{"compound": "near-interface Si dangling bond with three C neighbours in SiO2 on the polar 4H-SiC surfaces", "system": "0.8 Å into the 4H-SiC from interface 1, the Si face, (0001), of 4H-SiC against SiO2, total charge 0, reaction: Si• + HF → Si-F + H", "method": "LC-ωPBE", "remark": "one path at one site in one model; the released atom ends up bonded, not free; more than one step, with one saddle converged; not checked against measurements", "forward reaction barrier [eV]": 1.40, "barrier height for the reverse reaction [eV]": 3.32}
{"compound": "•Si≡Si3 defect near the Si2N2O/Si(001) interface", "system": "1.0 Å into the Si from interface 2, total charge +1, reaction: Si-H + H in a bond of the channel → bare Si + H2", "method": "hybrid DFT (HSE06)", "remark": "one path at one site in one model; the H2 is bound to the site; the reactants have a lower arrangement; this method missed its lab check", "forward reaction barrier [eV]": 0.78, "reaction energy, ΔE [eV]": 0.47}